DFT results

* sinoite (disilicon dinitride oxide), neutral nitrogen vacancy (V_N), 40-atom supercell, referenced to the pure elements: DFT-PBE formation energy E_f 5.29 eV
* Pt (Fm-3m), (110) surface, 7.0 Å film: DFT-r2SCAN D(E) averaged from about 0.2 eV below to about 0.2 eV above E_F 1.768 states/eV per atom
* LiN₃Si₂, (110) film, ~9 Å thick, indexed on the ordered crystal's axes: DFT-r2SCAN calculated minimum vertical band gap 4.407 eV
* CoCu (P-6m2): DFT-PBE D(E) averaged from about 0.2 eV below to about 0.2 eV above E_F 0.979 states/eV per atom, average v_F 3.223 10⁵ m/s, spin polarization ratio near the Fermi energy -66.10 %, maximum site-projected spin moment 1.613 Bohr magnetons
* GeN₄Si₂ (Imma), nitrogen-site carbon (C_N) (next to 1 Ge and 3 Si), site fraction 1/16: DFT (LDA) total spin moment m_s of the cell 1 Bohr magnetons, maximum site-projected spin moment 0.178 Bohr magnetons
* orthorhombic MnP (Pnma), (001) surface, 11.7 Å film: DFT-PBEsol (remark: doubtful: it includes the strain energy of another functional's geometry) surface energy 2.38 J m-2
* Y2O3 (R-3c): HSE06@PBE calculated minimum vertical band gap 6.299 eV; vs experimental value: Y2O3 (cubic, Ia-3): band gap 5.6 eV
* AsP₃Te₄Th₄ (I-42m): DFT-PBEsol highest zone-center phonon frequency of the computed cell 313.0 cm^-1